{"compound": "NiCo4", "space_group": "Immm, orthorhombic", "system": "(100) in-plane biaxial strain of +2.4%", "method": "PET-OMat-S (machine-learned potential)", "remark": "without LO-TO splitting", "highest zone-center phonon frequency [cm-1]": 220}
{"compound": "PdTlRbF3Br", "space_group": "Pm, monoclinic", "system": "ε_biax = +2% in the (001) plane, all other strains zero", "method": "r²SCAN", "computed band gap [eV]": 1.70}
{"compound": "ordered In0.25Al0.75P", "space_group": "Amm2, orthorhombic", "system": "under 6 GPa", "method": "r²SCAN", "lattice constant a [Å]": 3.863, "lattice constant b [Å]": 7.731, "lattice constant c [Å]": 10.92, "density [g/cm³]": 3.257, "mean distance to the nearest neighbour [Å]": 2.339, "shortest distance from In to its first shell of neighbours [Å]": 2.451}
{"compound": "Ba2NaKBr6", "space_group": "R3, rhombohedral", "method": "GGA-PBEsol", "elastic constant C33 [GPa]": 15.75, "elastic constant C44 [GPa]": 5.82, "Poisson's ratio (Hill average)": 0.358, "longitudinal speed of sound in a polycrystal [km/s]": 2.431, "transverse speed of sound in a polycrystal [km/s]": 1.143, "elastic Debye temperature [K]": 113.7}
{"compound": "CuNaS", "space_group": "P-6m2, hexagonal", "method": "GGA-PBEsol", "computed band gap [eV]": 0.18}
{"compound": "AlInLi2Se4", "space_group": "I-4, tetragonal", "method": "r²SCAN", "remark": "without LO-TO splitting", "highest zone-center phonon frequency [cm-1]": 362}
{"compound": "PdNiV4", "space_group": "Cmmm, orthorhombic", "system": "ε_biax = +3% in the (001) plane, all other strains zero", "method": "SevenNet-l3i5 (machine-learned potential)", "remark": "without LO-TO splitting", "highest zone-center phonon frequency [cm-1]": 242}
{"compound": "AgKGeCl6", "space_group": "F-43m, cubic", "method": "r2SCAN+rVV10", "remark": "doubtful", "hole mass (harmonic mean over directions) [m_e]": 1.340}
{"compound": "potassium fluoride", "space_group": "Fm-3m, cubic", "method": "HSE06+BSE", "binding energy of the lowest direct exciton [eV]": 1.732, "energy of the lowest bright exciton [eV]": 6.366, "refractive index at 589 nm with excitons": 1.468, "expt.": "exciton binding energy 0.9 eV, refractive index 1.357 (n infinity, electronic long-wavelength limit)"}
{"compound": "SnIn2CaO6", "space_group": "R3, rhombohedral", "system": "(10-10) in-plane biaxial strain of +0.75%", "method": "r²SCAN", "remark": "without LO-TO splitting", "highest zone-center phonon frequency [cm-1]": 611}
{"compound": "Rh5Ta", "space_group": "Cmmm, orthorhombic", "method": "MACE-MPA-0 (machine-learned potential)", "remark": "without LO-TO splitting", "highest zone-center phonon frequency [cm-1]": 204}
{"compound": "CNH6F", "space_group": "R3m, rhombohedral", "method": "PBEsol+D3", "remark": "without LO-TO splitting", "highest zone-center phonon frequency [cm-1]": 3031}
{"compound": "CoKS2", "space_group": "R3m, rhombohedral", "method": "mBEEF", "mean electron effective mass [m_e]": 0.62}
{"compound": "Ca2SiGeO6", "space_group": "Fm-3m", "system": "on the lattice of Sr2SiGeO6", "method": "r²SCAN", "remark": "without LO-TO splitting", "highest zone-center phonon frequency [cm-1]": 832}
{"compound": "Ni2Pt2V", "space_group": "C2/m, monoclinic", "method": "SevenNet-0 (machine-learned potential)", "remark": "doubtful: it relaxed to a cell whose proportions differ from the given one's by over 8%", "bulk modulus [GPa]": 210}
{"compound": "SrCu2GeP", "space_group": "I4mm", "method": "r²SCAN", "resistivity from phonons at 300 K (in the basal plane) [μΩ cm]": 15.03, "resistivity from phonons at 300 K (along c) [μΩ cm]": 19.72, "electron-phonon coupling constant λ": 0.271, "electrons' mean free path at 300 K [nm]": 12.20}